compound & system & functional & remark & result \\
\hline
pristine Ru(0001) & reaction Ru(cymene)(chd) → C16H21Ru* + H* (by C-H scission; Ru(cymene)(chd) = (1,3-cyclohexadiene)(p-cymene)ruthenium) at a full inhibitor layer of bis(dimethylamino)dimethylsilane (bound by SiMe2(NMe2)2 → SiC6H17N2* + ½ H2; 1.9 per nm²), slab cell with a surface area of 1.57 nm² & optB88-vdW//r2SCAN+rVV10 & not checked against measurements; the inhibitors move aside, over an unknown barrier & reaction energy (from the separated reactants to the adsorbed products) 0.76 eV \\
AlH$_{3}$(N(CH$_{3}$)$_{3}$)(a) → AlH$_{2}$(N(CH$_{3}$)$_{3}$)(a) + H(a) on molybdenum(110) & - & rev-vdW-DF2 & this method puts whole depositions too far uphill & reaction energy (each species adsorbed separately) -0.13 eV \\